Relaxed structures from a DFT study of Cu on Ga's site in Ga7AlAs8 (F-43m)

They can include metastable forms and reference structures, such as a clean host or a free molecule. Learned potentials proposed many of the starting structures, and made any amorphous part.

A periodic cell (Al8As64CuGa55, charge +2), relaxed in r2SCAN with forces of up to 0.11 eV/Å left:
128
Lattice="-11.3396 0 11.3396 0 11.3396 11.3396 -11.3396 11.3396 0" pbc="T T T"
As -1.392 1.353 1.379
As -4.245 4.248 1.411
As -7.086 7.106 1.417
As -9.941 10.033 1.394
Ga -8.504 5.675 2.827
Ga -11.318 8.545 2.82
Ga -8.483 11.308 2.85
Ga -11.326 14.125 2.814
As -1.411 4.245 4.241
As -7.081 4.269 4.247
As -9.915 7.103 4.247
As -4.241 7.085 4.241
As -4.253 1.435 4.254
As -12.753 9.933 4.256
As -7.062 9.918 4.268
As -9.906 12.754 4.256
Al -5.664 5.678 5.664
Ga -14.17 8.498 5.67
Ga -8.504 8.506 5.674
Al -11.336 11.347 5.672
Ga -14.166 14.175 5.675
As -7.077 1.438 7.077
As -9.918 4.248 7.086
As -4.245 4.271 7.081
As -12.753 7.086 7.088
As -7.087 7.086 7.087
As -1.416 7.107 7.088
As -15.587 9.928 7.088
As -9.923 9.929 7.083
As -4.269 9.918 7.063
As -12.751 12.765 7.088
As -7.088 12.763 7.088
As -9.921 15.602 7.092
Ga -8.508 5.664 8.507
Ga -11.333 8.503 8.501
Ga -5.676 8.507 8.505
Ga -14.167 11.345 8.504
Ga -8.505 11.334 8.504
Ga -2.853 11.322 8.479
Ga -16.992 14.177 8.502
Ga -11.34 14.178 8.509
Ga -14.164 17.014 8.508
As -9.956 1.35 9.937
As -12.748 4.238 9.921
As -7.089 4.245 9.915
As -15.583 7.088 9.918
As -9.922 7.086 9.92
As -4.242 7.109 9.914
As -18.416 9.936 9.92
As -12.751 9.927 9.917
As -7.085 9.928 9.922
As -1.402 10.036 9.928
As -15.583 12.765 9.919
As -9.919 12.764 9.92
As -4.261 12.759 9.906
As -12.747 15.609 9.925
As -7.092 15.603 9.92
As -9.927 18.467 9.931
Al -11.339 5.66 11.332
Ga -14.168 8.505 11.336
Ga -8.504 8.503 11.332
Ga -2.813 8.548 11.34
Al -17 11.349 11.335
Ga -11.336 11.341 11.335
Al -5.673 11.349 11.333
Ga -19.86 14.125 11.342
Ga -2.816 14.131 11.329
Ga -14.164 14.179 11.332
Ga -8.508 14.18 11.341
Ga -17.005 17.008 11.348
Al -11.338 17.031 11.338
Cu -11.331 22.666 11.335
Ga -19.855 8.548 11.351
As -9.926 4.237 12.742
As -12.75 7.087 12.748
As -15.586 9.931 12.746
As -9.925 15.611 12.748
As -12.743 18.467 12.749
As -7.09 7.087 12.752
As -9.918 9.927 12.751
As -4.261 9.937 12.754
As -18.417 12.755 12.762
As -12.751 12.766 12.752
As -7.088 12.765 12.752
As -15.582 15.602 12.751
Ga -14.161 5.662 14.16
Ga -16.995 8.508 14.165
Ga -11.337 8.504 14.165
Ga -14.168 11.337 14.165
Ga -8.504 11.345 14.168
Ga -17.005 14.178 14.175
Ga -11.331 14.181 14.165
Ga -5.673 14.175 14.167
Ga -19.844 16.99 14.168
Ga -14.165 17.024 14.167
Ga -17.009 19.837 14.173
Ga -14.174 22.668 14.179
As -9.919 7.087 15.579
As -12.749 9.929 15.584
As -7.088 9.928 15.585
As -15.585 12.764 15.583
As -9.919 12.766 15.584
As -18.421 15.6 15.591
As -12.752 15.603 15.582
As -15.587 18.435 15.586
Ga -14.165 8.507 16.995
Ga -17.006 11.35 17.004
Al -11.34 11.351 16.998
Ga -19.836 14.179 17.01
Ga -14.177 14.18 17.001
Ga -8.5 14.178 16.994
Ga -22.663 17.009 17.007
Al -17.008 17.017 17.005
Ga -11.341 17.009 17.005
Ga -19.841 19.836 17.003
Ga -17.005 22.662 17.006
As -9.918 9.938 18.41
As -12.767 12.761 18.412
As -15.595 15.602 18.417
As -18.427 18.435 18.425
Ga -17.01 14.181 19.835
Ga -19.847 17.026 19.848
Ga -14.169 16.991 19.842
Ga -17.005 19.837 19.843
Ga -19.833 22.67 19.834
Ga -11.335 8.549 19.859
Ga -11.337 14.132 19.851
Ga -17.007 17.009 22.665

A periodic cell (Al8As64CuGa55, charge -1, atomic moments summing to 0.7 μB), relaxed in r2SCAN:
128
Lattice="-11.3396 0 11.3396 0 11.3396 11.3396 -11.3396 11.3396 0" pbc="T T T"
Ga -2.81 2.825 0.023
Ga -8.531 8.524 0.046
Cu -11.336 11.336 0.002
As -1.346 1.407 1.349
As -4.255 4.26 1.415
As -7.085 7.085 1.42
As -9.974 9.98 1.362
Ga -2.784 0.012 2.783
Ga -5.666 2.839 2.834
Ga -0.02 2.823 2.807
Ga -8.497 5.665 2.839
Ga -11.29 8.524 2.802
Ga -8.533 11.29 2.8
As -4.237 1.416 4.237
As -9.915 7.087 4.248
As -4.248 7.09 4.247
As -12.738 9.926 4.234
As -7.084 9.931 4.249
As -9.916 12.759 4.228
As -7.077 4.252 4.26
As -1.41 4.257 4.253
Ga -14.162 8.515 5.65
Al -11.335 11.353 5.647
Ga -8.502 2.839 5.673
Ga -2.829 2.838 5.665
Ga -11.33 5.675 5.665
Al -5.666 5.68 5.669
Ga -0.007 5.677 5.672
Ga -8.499 8.51 5.662
Ga -2.836 8.506 5.673
Ga -5.665 11.326 5.67
Ga -8.509 14.166 5.656
As -7.095 1.414 7.098
As -4.259 4.247 7.077
As -9.922 4.259 7.082
As -12.759 7.09 7.079
As -7.089 7.089 7.085
As -1.419 7.088 7.091
As -15.592 9.919 7.084
As -9.927 9.933 7.073
As -4.248 9.928 7.088
As -12.751 12.757 7.082
As -7.079 12.76 7.082
As -9.917 15.599 7.081
Ga -11.313 2.824 8.528
Ga -5.67 2.836 8.506
Ga -14.17 5.666 8.505
Ga -8.501 5.669 8.503
Ga -2.837 5.663 8.496
Ga -17.025 8.514 8.513
Ga -11.333 8.508 8.494
Ga -5.665 8.507 8.498
Ga -0.043 8.525 8.535
Ga -14.172 11.343 8.498
Ga -8.498 11.337 8.496
Ga -2.801 11.291 8.537
Ga -11.338 14.182 8.498
Ga -8.51 17.02 8.512
Ga -8.549 0.011 8.552
As -12.755 4.258 9.922
As -7.081 4.257 9.925
As -15.594 7.093 9.916
As -9.92 7.093 9.92
As -4.245 7.088 9.913
As -18.438 9.928 9.94
As -12.753 9.924 9.918
As -7.077 9.931 9.924
As -15.585 12.759 9.92
As -9.918 12.76 9.915
As -4.23 12.757 9.921
As -12.749 15.598 9.923
As -7.081 15.596 9.917
As -9.922 18.444 9.924
As -9.985 1.407 9.988
As -1.361 9.978 9.973
Ga -8.526 2.822 11.316
Ga -17.009 5.676 11.343
Al -11.338 5.67 11.336
Ga -5.663 5.677 11.33
Ga -14.176 8.508 11.341
Ga -8.497 8.509 11.334
Ga -2.802 8.526 11.291
Ga -11.336 11.344 11.337
Al -17.019 11.353 11.339
Al -5.657 11.355 11.335
Ga -14.17 14.181 11.336
Ga -8.502 14.181 11.339
Al -11.336 17.026 11.338
As -15.596 9.933 12.749
As -4.237 9.931 12.734
As -12.75 18.443 12.75
As -9.921 4.26 12.753
As -12.752 7.092 12.754
As -7.079 7.092 12.757
As -9.921 9.924 12.757
As -18.443 12.754 12.755
As -12.755 12.759 12.758
As -7.087 12.76 12.757
As -15.593 15.595 12.756
As -9.924 15.598 12.752
Ga -14.17 5.671 14.175
Ga -8.506 5.669 14.169
Ga -17.009 8.51 14.175
Ga -11.342 8.508 14.181
Ga -5.649 8.517 14.161
Ga -14.174 11.336 14.179
Ga -8.501 11.343 14.176
Ga -17.017 14.163 14.165
Ga -11.335 14.181 14.176
Ga -14.162 17.019 14.162
As -9.918 7.092 15.598
As -12.749 9.931 15.603
As -7.083 9.919 15.592
As -15.592 12.758 15.595
As -9.918 12.761 15.591
As -18.423 15.595 15.589
As -12.758 15.596 15.595
As -15.587 18.429 15.585
Ga -8.513 8.517 17.025
Al -11.338 11.356 17.022
Ga -14.163 14.164 17.021
Al -17.008 17.014 17.003
Ga -17.006 22.676 17.007
As -9.939 9.93 18.441
As -12.754 12.755 18.448
As -15.594 15.597 18.418
As -18.426 18.429 18.424
Ga -16.993 14.167 19.849

A periodic cell (Al8As64CuGa55, charge +1, atomic moments summing to 0.7 μB), relaxed in r2SCAN:
128
Lattice="-11.3396 0 11.3396 0 11.3396 11.3396 -11.3396 11.3396 0" pbc="T T T"
Ga -8.52 8.534 0.033
Cu -11.327 11.323 0.004
As -1.376 1.383 1.367
As -4.248 4.252 1.415
As -7.086 7.096 1.421
As -9.952 10.012 1.386
Ga -8.498 5.667 2.836
Ga -11.299 8.532 2.817
Ga -8.499 11.302 2.836
Ga -11.337 14.142 2.813
As -4.242 1.426 4.248
As -1.412 4.25 4.25
As -4.243 7.086 4.249
As -12.743 9.931 4.249
As -9.911 12.758 4.248
As -7.077 4.257 4.255
As -9.913 7.095 4.251
As -7.07 9.922 4.265
Ga -11.336 5.672 5.667
Al -5.664 5.675 5.669
Ga -14.166 8.505 5.664
Ga -8.498 8.503 5.674
Al -11.333 11.349 5.666
Ga -14.168 14.173 5.675
As -7.087 1.426 7.092
As -9.918 4.254 7.085
As -4.25 4.261 7.084
As -12.754 7.092 7.086
As -7.084 7.085 7.091
As -1.415 7.098 7.093
As -15.587 9.928 7.089
As -9.921 9.929 7.081
As -4.259 9.924 7.076
As -12.75 12.761 7.088
As -7.086 12.763 7.088
As -9.92 15.601 7.093
Ga -8.503 5.665 8.507
Ga -17.013 8.506 8.511
Ga -11.332 8.507 8.502
Ga -5.668 8.505 8.505
Ga -0.012 8.537 8.526
Ga -14.168 11.346 8.506
Ga -8.502 11.335 8.503
Ga -2.834 11.317 8.499
Ga -16.999 14.172 8.506
Ga -11.34 14.178 8.508
Ga -14.168 17.008 8.506
As -7.085 4.249 9.922
As -12.752 4.253 9.92
As -15.589 7.094 9.92
As -9.919 7.089 9.921
As -4.24 7.101 9.919
As -18.427 9.935 9.933
As -12.752 9.927 9.92
As -7.08 9.928 9.924
As -1.385 10.021 9.945
As -15.586 12.762 9.924
As -9.917 12.763 9.921
As -4.25 12.762 9.913
As -12.747 15.606 9.928
As -7.09 15.602 9.922
As -9.925 18.46 9.932
As -9.974 1.382 9.955
Ga -17.006 5.671 11.336
Al -11.339 5.668 11.335
Ga -14.172 8.508 11.342
Ga -8.5 8.506 11.334
Ga -2.805 8.538 11.325
Ga -11.335 11.342 11.338
Al -17.009 11.352 11.342
Al -5.665 11.351 11.332
Ga -19.865 14.141 11.338
Ga -2.814 14.148 11.34
Ga -14.166 14.179 11.335
Ga -8.505 14.18 11.344
Ga -17.004 17.011 11.346
Al -11.337 17.029 11.34
As -4.248 9.936 12.746
As -9.923 4.254 12.75
As -12.753 7.091 12.755
As -7.084 7.092 12.757
As -15.592 9.931 12.752
As -9.918 9.927 12.755
As -18.428 12.759 12.762
As -12.752 12.764 12.756
As -7.085 12.761 12.754
As -15.583 15.601 12.755
As -9.923 15.607 12.751
As -12.743 18.461 12.752
Ga -14.166 5.665 14.169
Ga -17 8.505 14.175
Ga -11.34 8.507 14.174
Ga -14.17 11.337 14.172
Ga -8.503 11.345 14.172
Ga -17.01 14.175 14.174
Ga -11.331 14.18 14.17
Ga -5.668 14.171 14.171
Ga -19.843 17 14.173
Ga -14.163 17.024 14.167
Ga -17 19.844 14.17
Ga -14.15 22.667 14.156
As -9.918 7.092 15.59
As -12.751 9.929 15.593
As -7.085 9.927 15.589
As -15.588 12.764 15.588
As -9.92 12.762 15.59
As -18.421 15.602 15.594
As -12.753 15.603 15.586
As -15.586 18.437 15.588
Ga -14.169 8.506 17.006
Ga -17.005 11.342 17.008
Al -11.343 11.353 17.009
Ga -19.84 14.176 17.006
Ga -14.174 14.179 17.008
Ga -8.501 14.173 17.005
Ga -22.669 17.01 17.009
Al -17.008 17.019 17.008
Ga -19.845 19.843 17.013
Ga -17.004 22.663 17.008
As -9.927 9.936 18.423
As -12.763 12.765 18.423
As -15.595 15.604 18.42
As -18.427 18.437 18.429
Ga -17.005 14.178 19.841
Ga -14.172 17.002 19.843
Ga -11.331 14.151 19.855
Ga -19.848 17.024 19.852
Ga -19.86 22.668 19.862

A periodic cell (Al8As64CuGa55, charge -2), relaxed in r2SCAN:
128
Lattice="-11.3396 0 11.3396 0 11.3396 11.3396 -11.3396 11.3396 0" pbc="T T T"
Cu 0.001 -0.001 -0.001
Ga -2.799 2.799 0.049
Ga -5.67 5.669 0.01
Ga -8.541 8.541 0.047
As -1.357 1.357 1.355
As -4.25 4.251 1.41
As -7.09 7.089 1.407
As -9.982 9.982 1.359
Ga -2.799 0.049 2.797
Ga -5.663 2.842 2.841
Ga -0.05 2.799 2.797
Ga -8.5 5.68 2.838
Ga -2.841 5.663 2.84
Ga -11.292 8.539 2.798
Ga -5.68 8.5 2.838
Ga -8.54 11.291 2.797
As -4.25 1.409 4.249
As -1.411 4.251 4.248
As -12.754 9.927 4.232
As -9.928 12.752 4.232
As -7.088 4.256 4.253
As -9.931 7.089 4.25
As -4.254 7.09 4.251
As -7.089 9.93 4.25
Al -11.341 11.341 5.649
Ga -5.669 0.01 5.668
Ga -8.5 2.84 5.677
Ga -2.842 2.842 5.66
Ga -11.331 5.669 5.668
Al -5.67 5.673 5.667
Ga -0.011 5.669 5.669
Ga -14.162 8.516 5.655
Ga -8.501 8.5 5.66
Ga -2.84 8.5 5.678
Ga -5.67 11.33 5.669
Ga -8.518 14.16 5.655
As -7.09 1.408 7.088
As -9.929 4.252 7.088
As -4.255 4.255 7.086
As -12.758 7.086 7.086
As -7.087 7.087 7.084
As -1.409 7.09 7.088
As -15.592 9.922 7.086
As -9.924 9.924 7.076
As -4.252 9.929 7.088
As -12.757 12.758 7.075
As -7.087 12.757 7.086
As -9.921 15.591 7.085
Ga -8.542 0.05 8.541
Ga -11.29 2.799 8.539
Ga -5.678 2.84 8.498
Ga -14.162 5.654 8.516
Ga -8.5 5.664 8.499
Ga -2.84 5.68 8.498
Ga -17.023 8.515 8.515
Ga -11.332 8.503 8.5
Ga -5.662 8.5 8.499
Ga -0.049 8.541 8.54
Ga -14.177 11.348 8.501
Ga -8.503 11.332 8.501
Ga -2.8 11.29 8.539
Ga -11.347 14.178 8.501
Ga -5.656 14.16 8.517
Ga -8.517 17.021 8.516
As -12.752 4.232 9.926
As -7.089 4.252 9.928
As -15.594 7.085 9.921
As -9.926 7.079 9.924
As -4.252 7.089 9.93
As -18.447 9.926 9.923
As -12.76 9.92 9.92
As -7.079 9.924 9.922
As -15.602 12.756 9.923
As -9.922 12.759 9.92
As -4.234 12.751 9.928
As -12.757 15.603 9.92
As -7.087 15.592 9.92
As -9.926 18.446 9.925
As -9.984 1.36 9.982
As -1.36 9.983 9.981
Ga -8.54 2.799 11.288
Al -11.34 5.649 11.339
Ga -5.67 5.669 11.33
Ga -14.179 8.501 11.346
Ga -8.502 8.502 11.332
Ga -2.8 8.54 11.29
Al -17.029 11.339 11.337
Ga -11.339 11.339 11.338
Al -5.652 11.34 11.339
Ga -14.176 14.177 11.331
Ga -8.503 14.178 11.346
Al -11.339 17.029 11.337
As -18.445 12.753 12.749
As -9.927 4.232 12.751
As -12.756 7.078 12.755
As -7.087 7.086 12.757
As -15.602 9.923 12.755
As -9.922 9.92 12.759
As -4.234 9.927 12.752
As -12.758 12.758 12.758
As -7.077 12.758 12.756
As -15.592 15.591 12.757
As -9.923 15.603 12.755
As -12.753 18.444 12.751
Ga -8.518 5.655 14.161
Ga -11.348 8.501 14.178
Ga -5.656 8.517 14.161
Ga -14.178 11.331 14.176
Ga -8.502 11.348 14.176
Ga -17.023 14.161 14.162
Ga -11.331 14.177 14.175
Ga -14.162 17.022 14.162
As -9.922 7.085 15.592
As -12.756 9.923 15.601
As -7.087 9.922 15.591
As -15.592 12.757 15.591
As -9.924 12.756 15.601
As -18.429 15.59 15.591
As -12.758 15.59 15.591
As -15.593 18.426 15.592
Ga -8.517 8.515 17.022
Al -11.338 11.338 17.029
Ga -14.163 14.161 17.023
Al -17.009 17.007 17.009
As -9.925 9.926 18.446
As -12.751 12.752 18.444
As -15.592 15.589 18.428
As -18.427 18.425 18.426

A periodic cell (Al4As32CuGa27, charge +2), relaxed in HSE06:
64
Lattice="0 11.3396 0 -11.3396 0 0 0 0 11.3396" pbc="T T T"
Al -0.014 5.666 0.01
Ga -2.83 8.509 0.002
Al -5.674 11.326 0.011
As -1.398 1.345 1.401
As -7.1 1.418 1.398
As -9.921 4.24 1.397
As -4.245 4.239 1.419
As -7.101 7.095 1.419
As -1.424 7.085 1.419
As -9.995 9.941 1.401
As -4.255 9.916 1.419
Ga -8.523 0.032 2.81
Ga -11.307 2.818 2.809
Ga -5.673 2.833 2.823
Ga -8.507 5.666 2.823
Ga -2.832 5.677 2.828
Ga -5.663 8.507 2.828
Ga -0.006 8.508 2.83
Ga -2.833 11.334 2.829
As -4.253 1.417 4.247
As -7.09 4.249 4.243
As -1.425 4.241 4.242
As -9.922 7.087 4.247
As -7.099 9.914 4.242
As -9.933 1.408 4.271
As -4.265 7.075 4.26
As -1.425 9.916 4.251
Ga -5.67 0.026 5.666
Ga -8.495 2.845 5.667
Ga -2.828 2.833 5.67
Ga -11.314 5.67 5.666
Al -5.674 5.665 5.67
Ga -8.506 8.513 5.67
Ga -2.833 8.507 5.66
Al -0.014 11.325 5.67
As -7.089 1.416 7.085
As -1.403 1.419 7.093
As -4.25 4.25 7.086
As -9.924 4.251 7.085
As -7.091 7.09 7.085
As -1.426 7.091 7.094
As -9.921 9.937 7.094
As -4.248 9.915 7.094
Ga -8.521 0.044 8.517
Ga -2.811 0.03 8.517
Ga -11.295 2.818 8.516
Ga -5.67 2.845 8.492
Ga -8.495 5.67 8.492
Ga -2.828 5.666 8.504
Ga -11.31 8.528 8.518
Ga -5.674 8.512 8.504
As -4.274 1.406 9.927
As -7.091 4.25 9.92
As -1.402 4.24 9.916
As -9.934 7.066 9.928
As -4.253 7.088 9.919
As -7.099 9.938 9.917
As -9.994 1.346 9.985
As -1.401 9.939 9.986
Cu 0 0 11.334
Ga -8.523 2.817 11.292
Ga -2.809 2.813 11.304
Ga -5.67 5.67 11.311
Ga -8.526 8.531 11.303

A periodic cell (Al4As32CuGa27, charge +1, net moment 1 μB), relaxed in HSE06:
64
Lattice="0 11.3396 0 -11.3396 0 0 0 0 11.3396" pbc="T T T"
Al -0.015 5.664 0.011
Ga -2.831 8.509 0.003
Al -5.675 11.326 0.011
As -7.102 1.418 1.399
As -1.408 1.351 1.376
As -9.922 4.238 1.398
As -4.255 4.249 1.416
As -7.092 7.085 1.416
As -1.423 7.086 1.421
As -9.989 9.931 1.377
As -4.254 9.917 1.421
Ga -8.525 0.018 2.806
Ga -2.829 0.009 2.826
Ga -11.321 2.815 2.806
Ga -5.671 2.832 2.828
Ga -8.508 5.668 2.828
Ga -2.833 5.676 2.834
Ga -11.332 8.511 2.827
Ga -5.664 8.506 2.834
As -4.257 1.413 4.25
As -7.091 4.248 4.24
As -1.421 4.241 4.241
As -9.926 7.084 4.249
As -7.099 9.917 4.241
As -1.422 9.919 4.241
As -9.936 1.404 4.255
As -4.262 7.078 4.259
Ga -5.669 0.023 5.675
Ga -8.499 2.841 5.664
Ga -2.826 2.831 5.671
Ga -11.316 5.672 5.674
Al -5.674 5.665 5.67
Ga -8.509 8.514 5.673
Ga -2.827 8.512 5.662
Al -0.014 11.327 5.668
As -7.093 1.416 7.084
As -1.403 1.418 7.09
As -9.924 4.247 7.084
As -4.249 4.25 7.079
As -7.088 7.09 7.078
As -1.424 7.094 7.096
As -9.922 9.938 7.089
As -4.245 9.915 7.095
Ga -8.521 0.043 8.524
Ga -2.809 0.032 8.53
Ga -11.297 2.819 8.524
Ga -5.668 2.844 8.496
Ga -8.496 5.673 8.495
Ga -2.827 5.665 8.509
Ga -11.307 8.531 8.53
Ga -5.675 8.514 8.508
As -4.275 1.41 9.928
As -7.092 4.249 9.914
As -1.407 4.241 9.916
As -9.93 7.064 9.929
As -4.252 7.088 9.912
As -7.098 9.933 9.917
As -9.988 1.351 9.969
As -1.403 9.936 9.976
Cu -11.336 0.003 11.336
Ga -8.523 2.816 11.292
Ga -2.819 2.824 11.326
Ga -5.67 5.67 11.317
Ga -8.516 8.521 11.325

A periodic cell (Al4As32CuGa27, net moment 2 μB), relaxed in HSE06:
64
Lattice="0 11.3396 0 -11.3396 0 0 0 0 11.3396" pbc="T T T"
Al -0.011 5.66 0.01
Al -5.679 11.33 0.01
As -7.102 1.42 1.404
As -1.395 1.359 1.391
As -9.92 4.238 1.403
As -4.25 4.249 1.416
As -7.092 7.09 1.416
As -1.417 7.092 1.416
As -9.981 9.944 1.391
As -4.249 9.922 1.416
Ga -8.528 0.007 2.811
Ga -2.829 0.011 2.826
Ga -11.333 2.813 2.811
Ga -5.674 2.828 2.824
Ga -8.512 5.666 2.825
Ga -2.831 5.676 2.828
Ga -11.329 8.511 2.827
Ga -5.664 8.508 2.828
As -1.42 4.247 4.246
As -7.088 4.251 4.241
As -7.093 9.919 4.245
As -1.421 9.92 4.245
As -9.93 1.411 4.26
As -4.257 1.415 4.252
As -9.923 7.084 4.251
As -4.263 7.076 4.254
Ga -5.672 0.013 5.672
Ga -8.501 2.839 5.665
Ga -2.828 2.827 5.67
Ga -11.325 5.669 5.672
Al -5.676 5.663 5.67
Ga -8.513 8.512 5.671
Ga -2.834 8.505 5.659
Al -0.011 11.329 5.669
As -7.087 1.42 7.085
As -1.404 1.418 7.093
As -9.92 4.253 7.085
As -4.249 4.25 7.08
As -7.089 7.091 7.08
As -1.425 7.091 7.092
As -9.922 9.936 7.093
As -4.248 9.915 7.092
Ga -8.524 0.044 8.52
Ga -2.814 0.009 8.522
Ga -11.295 2.815 8.52
Ga -5.666 2.838 8.5
Ga -8.503 5.675 8.5
Ga -2.831 5.662 8.508
Ga -11.33 8.525 8.522
Ga -5.678 8.51 8.507
As -4.264 1.406 9.93
As -1.405 4.241 9.917
As -7.09 4.251 9.916
As -9.934 7.075 9.931
As -4.253 7.088 9.916
As -7.098 9.935 9.918
As -9.976 1.364 9.967
As -1.397 9.942 9.972
Cu -11.337 0.003 11.33
Ga -8.527 2.813 11.289
Ga -2.815 2.814 11.328
Ga -5.672 5.668 11.316
Ga -8.526 8.525 11.327
Ga -2.828 8.512 11.327

A periodic cell (Al4As32CuGa27, charge -1, net moment 1 μB), relaxed in HSE06:
64
Lattice="0 11.3396 0 -11.3396 0 0 0 0 11.3396" pbc="T T T"
Cu 0.001 0.005 0.027
Ga -2.837 2.84 0.026
Ga -8.501 8.502 0.02
As -1.415 1.381 1.337
As -9.963 9.92 1.333
As -7.103 1.414 1.399
As -9.926 4.236 1.398
As -4.264 4.269 1.419
As -7.073 7.077 1.418
As -1.41 7.093 1.41
As -4.245 9.931 1.408
Ga -2.817 0.047 2.799
Ga -5.676 2.83 2.821
Ga -0.032 2.807 2.787
Ga -8.511 5.663 2.82
Ga -2.832 5.685 2.829
Ga -11.298 8.522 2.801
Ga -5.656 8.511 2.825
Ga -8.539 11.312 2.783
As -9.941 1.401 4.225
As -4.258 1.417 4.248
As -7.091 4.249 4.242
As -1.419 4.253 4.241
As -9.922 7.082 4.247
As -7.089 9.922 4.238
As -1.409 9.934 4.217
As -4.256 7.087 4.261
Ga -8.515 2.825 5.648
Ga -2.816 8.524 5.648
Ga -5.668 0.011 5.666
Ga -2.829 2.831 5.665
Ga -11.329 5.673 5.666
Al -5.675 5.664 5.668
Ga -8.51 8.512 5.663
Al -0.008 11.331 5.661
As -7.093 1.414 7.075
As -1.405 1.421 7.087
As -9.926 4.247 7.074
As -4.248 4.255 7.08
As -7.085 7.093 7.078
As -1.414 7.102 7.085
As -9.918 9.934 7.088
As -4.237 9.926 7.086
Ga -8.529 0.046 8.528
Ga -2.804 0.01 8.536
Ga -11.293 2.812 8.528
Ga -5.67 2.833 8.494
Ga -8.505 5.669 8.492
Ga -2.823 5.67 8.503
Ga -11.33 8.53 8.533
Ga -5.669 8.516 8.502
As -4.26 1.421 9.928
As -1.417 4.24 9.914
As -7.086 4.253 9.911
As -9.918 7.076 9.925
As -4.251 7.088 9.912
As -7.098 9.923 9.913
As -9.983 1.357 9.965
As -1.38 9.951 9.972
Ga -8.531 2.809 11.281
Ga -5.67 5.671 11.327
Al -0.009 5.661 11.334
Ga -2.821 8.518 11.318
Al -5.678 11.331 11.334

A periodic cell (Al4As32CuGa27, charge -2), relaxed in HSE06:
64
Lattice="0 11.3396 0 -11.3396 0 0 0 0 11.3396" pbc="T T T"
Ga -2.813 2.808 0.044
Al -0.007 5.661 0.002
Ga -8.532 8.528 0.044
Al -5.678 11.333 0.002
Cu -0.01 11.33 0.006
As -7.102 1.414 1.413
As -1.366 1.381 1.363
As -9.925 4.238 1.412
As -4.255 4.259 1.415
As -7.081 7.085 1.414
As -1.408 7.111 1.403
As -4.229 9.931 1.403
As -9.959 9.974 1.363
Ga -2.803 0.06 2.797
Ga -5.675 2.829 2.825
Ga -0.047 2.809 2.808
Ga -8.51 5.665 2.825
Ga -2.823 5.686 2.819
Ga -11.279 8.537 2.798
Ga -5.654 8.517 2.819
Ga -8.532 11.293 2.808
As -9.937 1.404 4.241
As -1.408 9.932 4.224
As -4.259 1.417 4.255
As -7.092 4.247 4.253
As -1.418 4.26 4.251
As -9.922 7.081 4.255
As -4.257 7.083 4.252
As -7.08 9.921 4.25
Ga -2.823 8.517 5.648
Ga -5.673 0.004 5.669
Ga -8.519 2.82 5.663
Ga -2.829 2.83 5.671
Ga -11.336 5.667 5.668
Al -5.675 5.664 5.672
Ga -8.51 8.511 5.671
Al -0.007 11.333 5.673
As -7.093 1.41 7.088
As -1.417 1.414 7.098
As -9.93 4.246 7.087
As -4.257 4.247 7.089
As -7.093 7.082 7.089
As -1.418 7.085 7.075
As -9.926 9.922 7.098
As -4.254 9.922 7.075
Ga -8.542 0.045 8.538
Ga -11.294 2.797 8.538
Ga -5.67 2.821 8.515
Ga -8.52 5.67 8.514
Ga -2.829 5.666 8.506
Ga -5.674 8.511 8.505
Ga -0.047 8.527 8.528
Ga -2.813 11.292 8.528
As -4.246 1.405 9.931
As -7.092 4.248 9.926
As -1.419 4.237 9.922
As -9.935 7.094 9.932
As -4.26 7.08 9.919
As -7.102 9.921 9.922
As -9.988 1.351 9.984
As -1.366 9.973 9.954
Ga -8.542 2.797 11.289
Ga -5.673 5.667 11.333
Ga -2.802 8.537 11.274

A periodic cell (Al4As32CuGa27, charge +2), relaxed in DD-RSH-CAM:
64
Lattice="0 11.3396 0 -11.3396 0 0 0 0 11.3396" pbc="T T T"
Al -0.015 5.664 0.011
Ga -2.831 8.509 -0.001
Al -5.675 11.326 0.011
Cu -0.01 11.33 0.005
As -7.099 1.419 1.393
As -1.405 1.356 1.407
As -9.921 4.241 1.392
As -4.246 4.241 1.42
As -7.1 7.093 1.42
As -1.421 7.084 1.416
As -9.984 9.934 1.407
As -4.257 9.919 1.416
Ga -8.521 0.032 2.811
Ga -11.308 2.82 2.81
Ga -5.674 2.832 2.821
Ga -8.508 5.666 2.821
Ga -2.831 5.678 2.828
Ga -5.662 8.508 2.828
Ga -0.004 8.507 2.831
Ga -2.833 11.336 2.83
As -4.253 1.419 4.248
As -1.426 4.242 4.243
As -7.088 4.251 4.245
As -9.92 7.087 4.247
As -7.098 9.914 4.243
As -9.935 1.406 4.275
As -4.268 7.072 4.263
As -1.422 9.919 4.253
Ga -5.669 0.025 5.665
Ga -8.495 2.845 5.668
Ga -2.826 2.833 5.67
Ga -11.314 5.671 5.665
Al -5.675 5.664 5.671
Ga -8.507 8.514 5.67
Ga -2.833 8.507 5.659
Al -0.014 11.325 5.671
As -7.087 1.415 7.083
As -1.398 1.419 7.092
As -9.925 4.253 7.084
As -4.252 4.252 7.083
As -7.088 7.088 7.083
As -1.426 7.09 7.093
As -9.921 9.942 7.093
As -4.249 9.914 7.093
Ga -2.812 0.03 8.515
Ga -8.524 0.053 8.52
Ga -11.286 2.815 8.519
Ga -5.671 2.845 8.493
Ga -8.496 5.669 8.493
Ga -2.826 5.666 8.505
Ga -11.31 8.527 8.515
Ga -5.675 8.514 8.505
As -4.277 1.404 9.93
As -1.397 4.241 9.916
As -7.089 4.251 9.921
As -9.937 7.062 9.931
As -4.253 7.088 9.917
As -7.098 9.943 9.916
As -9.999 1.341 9.99
As -1.407 9.932 9.974
Ga -8.526 2.814 11.282
Ga -2.81 2.816 11.304
Ga -5.669 5.671 11.311
Ga -8.524 8.53 11.304
